crystal & space group & method & remark & magnetization M [μB/atom] \\
\hline
tetragonal Be3Ca4F12O4Se & P-4, No. 81 & r2SCAN+rVV10 & - & 0.00 \\
triclinic Be4N24Si7Sn5Zn8 & P1, No. 1 & r2SCAN & - & 0.00 \\
rhombohedral AlNdO3 & R-3c, No. 167 & HSE06 & 4f moments left out & 0.00 \\
Nb2TeBr3 & P-1 & r2SCAN+D4 & - & 0.00 \\
rhombohedral Hg2In8S13Se3Sn & R3m, No. 160 & r2SCAN+rVV10 & - & 0.00 \\
Rb4Li8Bi3 & P-3m1 & r2SCAN+rVV10 & - & 0.00 \\
Cs2C14Te3 & P1 & r2SCAN+rVV10 & - & 0.00 \\
monoclinic Al2BaCl2Ge2Mg3O10 & C2, No. 5 & r2SCAN & - & 0.00 \\